| Crystal | Symmetry | System | Method | D(E) averaged from about 0.4 eV below to about 0.4 eV above E_F [states/eV per atom] |
|---|---|---|---|---|
| Nb5Si3 | P63/mcm | Sc substituting for Nb (8-fold site), 1 in 20 | hybrid DFT (HSE06) | 0.557 |
| YNi2In | P6_3/mmc | neutral yttrium antisite on the indium site, 32-atom cell | N12 | 0.676 |